First-principles data

optB88-vdW//r2SCAN+rVV10 run on bare Ir(111) slab, (cyclopentadienyl)tris(dimethylamido)hafnium adsorbed, slab cell with a surface area of 1.02 nm² (remark: not checked against measurements; crowded by its periodic images; the adsorbed molecule has a nearly broken bond) finished: molecular adsorption energy (negative if bound) = -3.11 eV
r2SCAN+rVV10 run on bare Cu(111) slab, reaction Rh(acac)3 → C15H20O6Rh* + H* (by C-H scission; Rh(acac)3 = tris(acetylacetonato)rhodium), slab cell with a surface area of 1.48 nm² finished: C-H distance at the transition state (a bond that the reaction breaks) = 1.54 Å, lower bound on the transition state's imaginary frequency = 1060 cm-1, zero-point correction to the transition-state energy (relative to the separated reactants) = -0.24 eV
transition-state theory on r2SCAN+rVV10 run on hydrogen-passivated Si0.5Ge0.5(100)-(2×1) surface with a single H on every dimer atom, reaction Ge-H* + Si3H8 → Ge-SiH3* + SiH3(SiH3), 10 Pa gas pressure, 1.22 nm² cell (remark: this method missed its lab check on sticking probabilities; one random arrangement of the alloy; with estimated vibrations) finished: log10 of the prefactor of the reaction from the adsorbed state in s⁻¹ (250 °C) = 12.0, log10 of the rate constant of the reaction from the adsorbed state in s⁻¹ (250 °C) = -8.0
r2SCAN+rVV10 run on TiN (100), bare, reaction [C2H5S]* + Mo(CO)6 → [C2H5S]Mo(CO)5* + CO at a full inhibitor layer of ethanethiol (bound by EtSH → C2H5S* + ½ H2; 5.0 per nm²), slab cell with a surface area of 1.78 nm² (remark: not checked against measurements; other bonds change too) finished: reaction energy (from the separated reactants to the adsorbed products) = 0.48 eV, reaction energy (from the separated reactants to the separated products) = 0.50 eV
transition-state theory on r2SCAN+rVV10 run on β-Si3N4(0001) with 6.0 OH and 6.0 NH per nm², carrying the product of O-H* + Ru(acac)2(CO)2 → O-Ru(acac)(CO)2* + Hacac, reaction Ru(acac)(CO)2* + H2 → RuH(CO)2* + Hacac, 10 Pa gas pressure, 1.50 nm² cell (remark: not checked against measurements; the precursor's own reaction is doubtful; the slab has a lower form) finished: log10 of the net rate per site in s⁻¹, ignoring competing reactions (150 °C) = -3.2, log10 of the net rate per site in s⁻¹, ignoring competing reactions (250 °C) = -2.1, log10 of the net rate per site in s⁻¹, ignoring competing reactions (350 °C) = -1.4, log10 of the net rate per site in s⁻¹, ignoring competing reactions (450 °C) = -0.9
transition-state theory on optB88-vdW//r2SCAN+rVV10 run on amorphous HfO2 with 6.7 OH/nm², reaction C4H7O2* + H2O → nPrCOOH + OH* at a full inhibitor layer of butanoic acid (bound by nPrCOOH + OH* → C4H7O2* + H2O; 5.0 per nm²), 10 Pa gas pressure, 1.19 nm² cell (remark: r2SCAN+rVV10 missed its lab check on layers' densities and losses; one patch of a glass that a learned potential made; the products lie above the transition state; the saddle covers only an earlier part of the step; the saddle may be that of another motion; the top comes before the co-reactant splits; with estimated vibrations) finished: log10 of the reaction probability per collision (250 °C) = -10.5
transition-state theory on r2SCAN+rVV10 (no better than guessing on published processes) run on bare cubic TaN(100), distorted versus amorphous SiO2 with 4.1 OH per nm², initial uptake of bis(ethylbenzene)molybdenum with no inhibitor, precursor at 10 Pa (remark: this method missed its lab check on sticking probabilities; first steps on ideal surfaces, not a film's selectivity; one patch of a glass that a learned potential made; the limits are for a further step that takes 1 s or no time; the slab has a lower form; this approach missed its lab check on selectivity; uptake on SiO2 is rough; uptake on TaN(100) may be too high) finished: lower limit of log10 of the uptake rate on TaN(100) over that on SiO2 (150 °C) = 5.9, lower limit of log10 of the uptake rate on TaN(100) over that on SiO2 (250 °C) = 5.9, lower limit of log10 of the uptake rate on TaN(100) over that on SiO2 (350 °C) = 5.9, upper limit of log10 of the uptake rate on TaN(100) over that on SiO2 (150 °C) = 7.4, upper limit of log10 of the uptake rate on TaN(100) over that on SiO2 (250 °C) = 9.7, upper limit of log10 of the uptake rate on TaN(100) over that on SiO2 (350 °C) = 11.3
transition-state theory on rev-vdW-DF2//r2SCAN+rVV10 run on Si(100)-(2×1), with one H on each dimer atom, carrying the product of RuO4 → RuO3* + O* (with further changes of bonds, opening one of the surface's Si-Si bonds, with one of its O inserted into a bond of the surface), reaction RuO(μ-O)2* + H2 → RuH(OH)(μ-O)2*, 10 Pa gas pressure, 1.18 nm² cell (remark: not checked against measurements; its electronic state is in doubt; other bonds change too; the precursor's own reaction is doubtful; the reference surface relaxed to a lower form; the surface rearranged as it relaxed) finished: log10 of the reverse rate constant in s⁻¹ (250 °C) = 4.0
HSE06-D3(BJ)//r2SCAN+rVV10 run on Ge(100) (2×1) reconstructed surface with every dimer atom capped by one H, Mo(CO)6 adsorbed, slab cell with a surface area of 1.28 nm² (remark: not checked against measurements) finished: molecular adsorption energy (negative if bound) = -0.59 eV
r2SCAN+rVV10 run on amorphous Al2O3 with 7.2 OH per nm², carrying the product of Mo(MeCp)(CO)2(NO) → Mo(MeCp)(CO)(NO)* + CO, H2 adsorbed, slab cell with a surface area of 1.11 nm² (remark: one patch of a glass that a learned potential made; the slab has a lower form) finished: shortest distance from the molecule's H to the surface's Al = 3.09 Å, net Bader charge of the adsorbed molecule = 0.00 e
rev-vdW-DF2//r2SCAN+rVV10 run on bare W-terminated (0001) WC, (cyclopentadienyl)tris(dimethylamido)hafnium adsorbed, slab cell with a surface area of 0.88 nm² (remark: not checked against measurements) finished: molecular adsorption energy (negative if bound) = -3.16 eV
HSE06-D3(BJ)//r2SCAN+rVV10 run on amorphous SiO2 with 4.1 Si-CH3 per nm², reaction RuCp2 → Ru(C5H5)* + C5H5* (opening one of the surface's Si-O bonds; RuCp2 = bis(cyclopentadienyl)ruthenium), 1.45 nm² cell (remark: not checked against measurements; may include the release of crowding strain; one patch of a glass that a learned potential made; the slab may have a lower form) finished: reaction energy (from the separated reactants to the adsorbed products) = 3.73 eV
transition-state theory on r2SCAN+rVV10 run on bare W(110) slab, H2O adsorbed on a full inhibitor layer of benzenethiol (bound by PhSH → C6H5S* + ½ H2; 2.0 per nm²), 10 Pa gas pressure, 1.48 nm² cell (remark: this method missed its lab check on layers' densities and losses) finished: log10 of the equilibrium fractional coverage by the intact molecule, ignoring reactions (250 °C) = -7.4
transition-state theory on r2SCAN+rVV10 run on bare Ru(0001) slab, reaction [C5H8N]* + Hf(NMe2)4 → NMe2* + [C5H8N]Hf(NMe2)3* (Hf(NMe2)4 = tetrakis(dimethylamido)hafnium) at a full inhibitor layer of pentanenitrile (bound by BuCN → C5H8N* + ½ H2; 2.5 per nm²), 10 Pa gas pressure, 1.57 nm² cell (remark: not checked against measurements; a structure isn't fully relaxed; from a constrained structure, not a true saddle; with estimated vibrations) finished: log10 of the prefactor of the reaction from the adsorbed state in s⁻¹ (250 °C) = 8.6, log10 of the rate constant of the reaction from the adsorbed state in s⁻¹ (250 °C) = -9.6
transition-state theory on r2SCAN+rVV10 run on bare Co(0001) slab, reaction MoCl5 → MoCl4* + Cl* at a full inhibitor layer of butylphosphonic acid (bound by BuPO3H2 → PC4H10O3* + ½ H2; 5.4 per nm²), 10 Pa gas pressure, 1.47 nm² cell (remark: not checked against measurements; a surface atom is drawn up, over an unknown barrier; an upper limit; from a constrained structure, not a true saddle; the true top may be higher; with estimated vibrations) finished: log10 of the reaction probability per collision (400 °C) = -21.8
transition-state theory on rev-vdW-DF2//r2SCAN+rVV10 run on model ruthenium native oxide, disordered RuO2 on Ru(0001), OH density 3.8 per nm², reaction Ru(EtCp)2 → C14H17Ru* + H* (by C-H scission; Ru(EtCp)2 = bis(ethylcyclopentadienyl)ruthenium) at a full inhibitor layer of butylphosphonic acid (bound by BuPO3H2 + OH* → PC4H10O3* + H2O; 3.8 per nm²), less one molecule per cell,, 10 Pa gas pressure, 1.57 nm² cell (remark: not checked against measurements; a higher saddle may lie on the way; an unconfirmed saddle; its electronic state is in doubt; one patch of a glass that a learned potential made; the reference layer relaxed to a lower form; with estimated vibrations) finished: log10 of the rate constant of the reaction from the adsorbed state in s⁻¹ (250 °C) = -8.7
transition-state theory on HSE06-D3(BJ)//r2SCAN+rVV10 run on hexagonal La2O3(0001) surface with a hydroxyl density of 10.0 OH/nm², reaction [C4H9S]* + MoO2Cl2 → Cl* + [C4H9S]MoO2Cl at a full inhibitor layer of butanethiol (bound by BuSH + OH* → C4H9S* + H2O; 5.8 per nm²), 10 Pa gas pressure, 1.20 nm² cell (remark: not checked against measurements; from a constrained structure, not a true saddle; the constraint may raise the top; the slab has a lower form; the surface has many forms, and lower ones may exist; with estimated vibrations) finished: Arrhenius activation energy of the reaction from the adsorbed state (400 °C) = 1.05 eV, log10 of the rate constant of the reaction from the adsorbed state in s⁻¹ (400 °C) = 3.4, log10 of the reaction probability per collision (400 °C) = -11.5
r2SCAN+rVV10 run on bare Mo(110) slab, reaction Mo(CO)6 → Mo(CO)5* + CO* at a full inhibitor layer of N,N-dimethylaniline (bound by PhNMe2 → C8H10N* + ½ H2; 2.0 per nm²), less one molecule per cell,, slab cell with a surface area of 1.54 nm² (remark: an unconfirmed saddle) finished: reacting Mo-C distance at the transition state (shorter of two) = 2.15 Å, reacting Mo-C distance at the transition state (longer of two) = 3.09 Å
optB88-vdW//r2SCAN+rVV10 run on clean c-TaN(100), distorted, trichloro(cyclopentadienyl)hafnium adsorbed, slab cell with a surface area of 1.54 nm² (remark: not checked against measurements; a structure isn't fully relaxed; its electronic state is in doubt; the ideal slab's distortion is peculiar to this cell) finished: molecular adsorption energy (negative if bound) = -3.31 eV
transition-state theory on r2SCAN+rVV10 run on Cu2O(100) with 5.6 bridging OH per nm² (a model of copper's native oxide), carrying the product of MoCp2H2 → MoH(C5H5)2* + H*, H2 adsorbed, slab cell with a surface area of 1.43 nm² (remark: not checked against measurements) finished: Arrhenius activation energy of molecular desorption (250 °C) = 0.00 eV, log10 of the prefactor of molecular desorption in s⁻¹ (250 °C) = 12.4, log10 of the rate constant of molecular desorption in s⁻¹ (150 °C) = 12.3, log10 of the rate constant of molecular desorption in s⁻¹ (250 °C) = 12.3, log10 of the rate constant of molecular desorption in s⁻¹ (350 °C) = 12.3, log10 of the rate constant of molecular desorption in s⁻¹ (450 °C) = 12.3
r2SCAN+rVV10 run on native cobalt oxide, modelled as wurtzite CoO(0001) with 5.7 bridging OH/nm², tetrakis(dimethylamido)hafnium adsorbed on a full inhibitor layer of ethanol (bound by EtOH + OH* → C2H5O* + H2O; 5.7 per nm²), less one molecule per cell,, slab cell with a surface area of 1.40 nm² finished: shortest distance from the molecule's Hf to an inhibitor's H = 3.26 Å, height of the precursor's Hf above the undisturbed layer's top heavy atom = 3.3 Å, net Bader charge of the adsorbed molecule = 0.01 e
rev-vdW-DF2//r2SCAN+rVV10 run on amorphous Ta2O5 with adsorbed O-MoO2(acac)* (OH density 4.7 per nm²) from the reaction of MoO2(acac)2 with O-H* that releases acetylacetone, reaction MoO2(acac)* + H2 → MoHO2* + Hacac, slab cell with a surface area of 1.27 nm² (remark: not checked against measurements; one patch of a glass that a learned potential made; the precursor's own reaction is doubtful; the reference surface relaxed to a lower form; the slab has a lower form) finished: activation barrier (from the adsorbed state) = 1.34 eV, transition-state energy (relative to the separated reactants) = 1.24 eV, reaction energy (from the separated reactants to the adsorbed products) = 0.16 eV, reaction energy (from the separated reactants to the separated products) = 1.56 eV, desorption energy of the gaseous product = 1.40 eV
transition-state theory on r2SCAN+rVV10 (no better than guessing on published processes) run on bare Ru(0001) versus amorphous SiO2 with 4.1 Si-CH3 per nm², initial uptake of bis(cyclopentadienyl)ruthenium with no inhibitor, precursor pressure of 10 Pa (remark: this method missed its lab check on sticking probabilities; first steps on ideal surfaces, not a film's selectivity; one patch of a glass that a learned potential made; the limits are for a further step that takes 1 s or no time; the slab may have a lower form; this approach missed its lab check on selectivity; uptake on Ru(0001) may be too high; uptake on methylated SiO2 may be too low) finished: lower limit of log10 of the uptake rate on Ru(0001) over that on methylated SiO2 (150 °C) = 53.6, lower limit of log10 of the uptake rate on Ru(0001) over that on methylated SiO2 (250 °C) = 44.1, lower limit of log10 of the uptake rate on Ru(0001) over that on methylated SiO2 (350 °C) = 37.6, upper limit of log10 of the uptake rate on Ru(0001) over that on methylated SiO2 (150 °C) = 63.1, upper limit of log10 of the uptake rate on Ru(0001) over that on methylated SiO2 (250 °C) = 54.2, upper limit of log10 of the uptake rate on Ru(0001) over that on methylated SiO2 (350 °C) = 48.2
transition-state theory on HSE06-D3(BJ)//r2SCAN+rVV10 run on amorphous MoO3 with 4.1 × 10¹⁴ OH/cm² (model of Mo native oxide), MoCl5 adsorbed on a full inhibitor layer of (dimethylamino)trimethylsilane (bound by SiMe3(NMe2) + H* → SiC3H9* + C2H7N; 2.7 per nm²), less one molecule per cell,, 10 Pa gas pressure, 1.46 nm² cell (remark: not checked against measurements; one patch of a glass that a learned potential made; with estimated vibrations) finished: log10 of the equilibrium fractional coverage by the intact molecule, ignoring reactions (400 °C) = -4.9